Calculated properties

Task: estimate the SCAN result for CuZn [R-3m].
Answer: density of states within about 0.2 eV of the Fermi level 0.262 states/eV per atom and mean Fermi velocity 12.02 10⁵ m/s

Task: estimate the r2SCAN meta-GGA result for a freestanding sheet of VAsCl.
Answer: computed band gap 0.00 eV

Q: What does DFT (PBEsol) give for Y2GaBAs4 [Pm]?
A: The formation energy is -0.57 eV/atom.

Task: estimate the r2SCAN meta-GGA result for a sheet of CrTe2 (remark: not the ground state).
Answer: density of states within about 0.2 eV of the Fermi level 0.393 states/eV per atom, spin polarisation near the Fermi level 50.22 % and largest spin moment on one atom 2.986 μB

Task: estimate the r2SCAN meta-GGA result for InGaZnO4 (IGZO) [R3m] (-1.5% strain applied along the [0001] axis).
Answer: volume 11.6 Å³/atom

Q: What does MACE-MPA-0 (machine-learned potential) give for Nb2PbBaO6 [Fm-3m] (remark: without LO-TO splitting)?
A: The highest zone-center phonon frequency is 588 cm-1.

Task: estimate the EAM (force field) result for NiCoFe2 [P4mm] (-0.75% strain applied along the [100] axis).
Answer: energy relative to the unstrained cell 0.253 meV/atom and uniaxial stress, positive in tension -1.092 GPa

Q: What does rigid-ion Morse (force field) give for TiGeO4 [Cmmm] (+0.8% biaxial strain in the (001) plane)?
A: The volume is 10.0 Å³/atom.

Q: What does DFT (PBEsol) give for Cr3KO8 [C2/m] (+1% strain applied along the [001] axis)?
A: The computed band gap is 0.28 eV.

Task: estimate the DFT (PBEsol) result for zinc-blende copper(I) bromide (+2% isotropic strain within the (001) plane).
Answer: computed band gap 0.39 eV
As measured, unstrained CuBr (F-43m) has a band gap of 3.0 eV (approximate).

Q: What does SCAN give for SnTi2BaO6 [P4/mmm] (remark: doubtful)?
A: The mean electron effective mass is 0.67 m_e.

Task: estimate the DFT (PBEsol) result for β-silicon nitride [P6_3/m] (+2.4% isotropic strain within the (0001) plane).
Answer: lowest optical phonon at the zone centre (negative if imaginary) 187.2 cm⁻¹

Q: What does DFT (PBEsol) give for α-quartz SiO2 [P3221] (-2% uniaxial strain along [0001])?
A: The lowest optical phonon at the zone centre (negative if imaginary) is 125.1 cm⁻¹ and the mean electronic relative permittivity is 2.499.
Measurements on unstrained SiO2 (α-quartz, P3121) find an electronic permittivity of 2.4.

Q: What does MACE-MPA-0 (machine-learned potential) give for Ni2FeMn [P4/mmm] (remark: not the ground state)?
A: The lowest optical phonon at the zone centre (negative if imaginary) is 188.3 cm⁻¹.

Q: What does MACE-MPA-0 (machine-learned potential) give for VCuOTe [P4/nmm] (-1% isotropic strain within the (001) plane)?
A: The volume is 16.7 Å³/atom.

Q: What does LAK give for Hf5W3Si6Ge2 [Pmm2] (+2.4% strain applied along the [010] axis)?
A: The density of states within about 0.4 eV of the Fermi level is 0.373 states/eV per atom, the energy relative to the unstrained cell is 4.554 meV/atom and the uniaxial stress, positive in tension is 3.399 GPa.